At the DFT-HSE06 level, B<sub>Ge</sub> in alpha-quartz germanium oxide (spin-polarized, total moment 2 μB at charge state +1 and 1 μB at charge state 0, not the lowest-energy structure but a metastable one at charge state 0) (remark: the same atoms are lower as another defect; such values missed their lab check) shows a free-to-bound emission linewidth at 0 K (electron capture in charge state +1) of 0.48 eV.

According to DFT-HSE06, Al on Hf's site next to a vacancy of O in monoclinic HfO2 [P21/c] (on the O site with 3 Hf neighbours at a mean 2.08 Å, net spin 1 μB at charge 0 and 0 μB at charge -1, in a metastable form at charge -1) (remark: the host also self-traps holes; such values missed their lab check) has an emission FWHM at 0 K for hole capture in charge state -1 of 0.51 eV.